DFT results

formula	space group	functional	remark	result
LiSbS2	I41/amd	r2SCAN+D3(BJ)	doubtful: it includes the strain energy of another functional's geometry	total energy with respect to the P3m1 structure -123.3 meV/atom
ScIn2GaN4	Cm	DFT-PBE	-	cell volume per atom 14.6 A^3/atom